formula & space group & theory & result \\
\hline
SrMgBr4 & P2/m & r²SCAN+rVV10 & hole effective mass m_h* at 3° from the (100) normal 0.56 m_0; m_h* (3° from c) 3.1 m_0; hole effective mass along b 4.0 m_0 \\
intermetallic ScIr2Zn & P4/mmm, tetragonal & r²SCAN & perceptual lightness L* 78; CIELAB red-green coordinate a* -1; b* 6; C* value in CIELAB color space 6 \\
HfCu4Zn8 & I4/mmm & r²SCAN & C_abs/V of a small sphere in water (400–700 nm) 18 μm²/μm³; C_abs/V of a small sphere in water (700–1350 nm) 3.7 μm²/μm³ \\
RbTl2LaCl6 (rubidium thallium lanthanum chloride) & R3, rhombohedral & r²SCAN+rVV10 & splitting of the top two valence bands 0.18 eV \\
intermetallic Pd4Pt2Au & C2/m, monoclinic & r²SCAN & elastic stiffness constant C46 5.3 GPa \\
Ti3O5 & Cmc21 & r²SCAN+U & mean Bader effective charge Q_B of Ti 2.17 e; mean Bader effective charge Q_B of O -1.30 e \\
Mo5O14 (molybdenum oxide) & P-1, triclinic & r²SCAN+U & effective hole mass m_h parallel to [1−10] 0.44 m_0; m_h* at 13° from [110] 6.7 m_0 \\
ScCu6Si2 (scandium copper silicide) & P4/mmm, tetragonal & r²SCAN & mean Sc Bader volume 11.3 Å³; mean Cu Bader volume 12.4 Å³; mean Si Bader volume 16.4 Å³ \\